Calculated properties

| Formula | Symmetry | System | Theory | Remark | Formation energy from the elements [eV per atom] | experimental value |
|---|---|---|---|---|---|---|
| orthorhombic Hf₂SiN₄ | Imma, #74 | - | PBE | doubtful: it includes the strain energy of another functional's geometry | -1.08 | - |
| tetragonal Ta₂Be | I4/mcm, #140 | - | SevenNet-0 (machine-learned potential) | - | -0.19 | - |
| MnPbCl6 | R3 | - | rev-vdW-DF2 | - | -1.11 | - |
| trigonal silver bismuth selenide (AgBiSe₂) | P3m1, #156 | - | SevenNet-l3i5 (machine-learned potential) | doubtful: it relaxed to a cell whose proportions differ from the given one's by over 8% | -0.17 | AgBiSe2 (P-3m1): formation enthalpy -94.1 kJ/mol (298 K, EMF) |
| cubic AgPd₂Sn | F4̄3m, #216 | - | SCAN | - | -0.26 | - |
| Ta2Sn2S6TeSe | P3m1 | - | rVV10 | - | -0.62 | - |
| tetragonal BiNO₄ | I4₁/amd, #141 | - | RPBE | doubtful: it includes the strain energy of another functional's geometry | -0.09 | - |
| rhombohedral ordered Hf₀.₅Zr₀.₅O₂ | R3̄m, #166 | - | PBEsol | - | -3.57 | - |
| orthorhombic ordered W₀.₇₅Mo₀.₂₅Ge₀.₂₅Si₁.₇₅ | Imm2, #44 | - | SevenNet-0 (machine-learned potential) | - | -0.40 | - |
| tetragonal WSiC₂ | P4̄m2, #115 | - | PBE | - | 0.42 | - |
| YLuO3 | P3m1 | - | PBEsol | - | -3.70 | - |
| chalcopyrite ZnGeAs2 | I-42d | - | PBE+D3(BJ) | - | -0.12 | formation enthalpy -73.2 kJ/mol |
| tetragonal Ba₂ScBiO₆ | P4/mmm, #123 | - | PBE | - | -2.36 | - |
| hexagonal Hf₂CoP₂ | P6₃/mmc, #194 | - | PBE | - | -1.14 | - |
| tetragonal calcium ruthenium trioxide (CaRuO₃) | I4/mcm, #140 | - | PBEsol | doubtful: it includes the strain energy of another functional's geometry | -1.86 | - |
| orthorhombic Ba₃Ti₂SnO₉ | Cmmm, #65 | - | LDA | doubtful: it includes the strain energy of another functional's geometry | -3.17 | - |
| hexagonal mercury sulfide (HgS) | P6₃mc, #186 | initial symmetry P63mc, configuration 1 | PBE | doubtful: it includes the strain energy of another functional's geometry | -0.16 | HgS (phase not stated): formation enthalpy -58.2 kJ/mol (298 K) |
| tetragonal LiPt₆Cd | P4/mmm, #123 | - | PBEsol | - | -0.27 | - |
| Sc3GaN4 | Cmmm | - | PET-OMat-S (machine-learned potential) | - | -1.45 | - |
| tetragonal ordered Cd₀.₂Hg₀.₈Se | I4̄m2, #119 | - | PET-OMat-S (machine-learned potential) | - | -0.28 | - |
| Li2Ca2SbAs | Pmm2 | - | PBE | - | -0.84 | - |
| trigonal Pb₃SSe₂ | P3̄m1, #164 | - | SCAN | doubtful: it includes the strain energy of another functional's geometry | -0.57 | - |
| B2 MnAu | - | - | r2SCAN | doubtful: it includes the strain energy of another functional's geometry | -0.35 | - |
| monoclinic CdMnS₂ | Cm, #8 | - | PBE | doubtful: it includes the strain energy of another functional's geometry | -0.60 | - |